{"formula": "MgZrAs2Se6", "sg": "P-31m, no. 162", "xc": "r²SCAN+rVV10", "average volume per atom [Å^3/atom]": 23.3}
{"formula": "SnTaO4", "sg": "C2, no. 5", "xc": "r²SCAN+rVV10", "average volume per atom [Å^3/atom]": 12.7}